self-trapped holes (a peroxide at charge +2) in amorphous In-Ga-Zn oxide (In:Ga:Zn = 3:1:1) (on atoms within a few Å of an O site at the top of the valence band, originally bonded to Zn at 1.98 Å, Ga at 2.01 Å, In at 2.14 Å, In at 2.27 Å) was studied in r2SCAN (remark: a learned potential made the glass; not checked against measurements, and a related check on crystals missed; a single hole may be bound too weakly; one site in one model; the holes would rather be in the valence band), where its effective correlation energy U equals -0.08 eV. Within r2SCAN, a threefold-coordinated Si atom with one dangling bond and three C neighbours, near the interface between Al2O3 and 4H-SiC(0001) (interface 1 (Al2O3 on the silicon face, (0001), of 4H-SiC), 0.9 Å into the 4H-SiC) (remark: one site in one model; the same calculation in HSE06 failed its lab check) is found to have an effective Hubbard correlation energy U of the defect at charge 0 of 0.98 eV. Within HSE06, interstitial O2 in a-InGaZnO4 (cooling rate 3 K/ps) (site: beside a void, form at q = 0: triplet O2, metal bonds: none on either O) (remark: a learned potential made the glass; not checked against measurements, and a related check on crystals missed; one site in one model) is found to have an effective correlation energy U of -0.35 eV. interstitial O in non-crystalline In-Ga oxide of metal ratio In:Ga = 2:1 (site relaxing to a peroxide at q = 0, first O: d(O–In) = 2.26, 2.35 Å, second O: d(O–Ga) = 1.93 Å, d(O–In) = 2.21, 2.40 Å) was studied in DD-PBE0 (remark: a learned potential made the glass; not checked against measurements, and a related check on crystals missed; a single hole may be bound too weakly; one site in one model; includes a lasting rearrangement of the glass), where its effective correlation energy U equals -0.27 eV. Within r2SCAN, N_O in amorphous In-Ga oxide (In:Ga = 1:1) (first shell of the O site before the defect is introduced: Ga at 1.83 Å, In at 2.11 and 2.16 Å) (remark: a learned potential made the glass; not checked against measurements, and a related check on crystals missed; a single hole may be bound too weakly; one site in one model) is found to have an effective correlation energy U of 0.35 eV. Within r2SCAN, interstitial H near the interface of SiO2 on 4H-SiC(1-100) (2.9 Å into the 4H-SiC from interface 1, bonded to 1 C + 1 Si at charge +1, bonded to 3 Si at charge -1) (remark: one site in one model; its depth differs with its charge; the same calculation in HSE06 missed its lab check) is found to have an effective Hubbard correlation energy U of the defect at charge 0 of -0.95 eV. Within r2SCAN, interstitial O in amorphous Ga-Zn oxide (Ga:Zn = 2:1) (at a site where it rests at charge 0 as a peroxide ion, with O bonded to Ga at 1.89 Å, Zn at 2.22 Å, and O bonded to Ga at 1.86 Å, Zn at 2.05 Å) (remark: a learned potential made the glass; not checked against measurements, and a related check on crystals missed; a single hole may be bound too weakly; one site in one model) is found to have an effective correlation energy U of -0.22 eV. a Si vacancy near the interface of HfO2/SiO2 on Si0.75Ge0.25(001) strained to Si (7.3 Å into the Si0.75Ge0.25 from interface 1, the upper (001) face of Si0.75Ge0.25 against SiO2, at a site bonded to 2 Ge + 2 Si) was studied in HISS (remark: one site in one model; a nearby site is lower; a lower state of another sort isn't counted; not converged with the cell's size; the same calculation in HSE06 missed its lab check), where its effective Hubbard correlation energy U of the defect at charge +1 equals 0.34 eV and its effective Hubbard correlation energy U of the defect at charge 0 equals 0.63 eV. the O-site N dopant in amorphous InGaZnO (In/Ga/Zn = 1/3/2) (O site, original bond lengths 1.89 Å (Ga) and 1.99, 1.99, 2.00 Å (Zn)) was studied in r2SCAN (remark: a learned potential made the glass; not checked against measurements, and a related check on crystals missed; a single hole may be bound too weakly; one site in one model), where its effective correlation energy U equals -0.13 eV. Within HISS, interstitial hydrogen near the interface between amorphous SiO2 and the underlying amorphous InGaZnO4 (on the a-SiO2 side, 5.7 Å from interface 1, bonds: 1 O at charge +1, 1 Si at charge -1) (remark: one site in one model; includes a wider rearrangement of the stack; its depth differs with its charge; the same calculation in HSE06 missed its lab check) is found to have an effective Hubbard correlation energy U of the defect at charge 0 of -2.49 eV. the O-site N dopant in amorphous InGaZnO (In/Ga/Zn = 1/1/4) (at the oxygen position bound to zinc at 1.87, 1.92 and 1.93 Å and to indium at 2.24 Å before defect formation) was studied in HISS (remark: a learned potential made the glass; not checked against measurements, and a related check on crystals missed; a single hole may be bound too weakly; one site in one model), where its effective correlation energy U equals 0.11 eV. O_i in a-In-Ga-Zn-O (In:Ga:Zn = 2:1:3) (at a site where it rests at charge 0 as a peroxide ion, with O bonded to Zn at 2.14 Å, In at 2.27 Å, In at 2.34 Å, and O bonded to Zn at 2.06 Å, Zn at 2.07 Å, Ga at 2.23 Å) was studied in r2SCAN (remark: a learned potential made the glass; not checked against measurements, and a related check on crystals missed; a single hole may be bound too weakly; one site in one model; includes a lasting rearrangement of the glass), where its effective correlation energy U equals -0.61 eV.